First-principles data

Calculations on Si2SO3 (space group P1) (P1 order with 42% unlike pairs) with SevenNet-l3i5 (machine-learned potential) yield a total energy minus that of the C2 configuration in which 54% of pairs are unlike of 4.977 meV/atom.